First-principles data

Compound & Symmetry & Case & Theory & M$_{tot}$ per cell [μB] & max. atomic spin moment m$_s$ [μB] \\
\hline
tetragonal MnRb$_2$Cl$_4$ & #139 & Br substituting for Cl (Br$_{Cl}$) (next to 1 Mn), site fraction 1/16 & r2SCAN & 0.000 & 4.516 \\